Calculated properties

Compound, System, Method, Remark, Stable charge state q at EF = EV (4H-SiC) [e], Thermodynamically stable charge state with the Fermi level at the 4H-SiC CBM [e]
As substituting for the Si atom at a dangling-bond site (three C back bonds) near the interface between SiO2 and the polar faces of 4H-SiC, "0.8 Å into the 4H-SiC from interface 1, the Si face, (0001), of 4H-SiC against SiO2", TASK, one site in one model; shallow levels aren't counted, 1, 0.00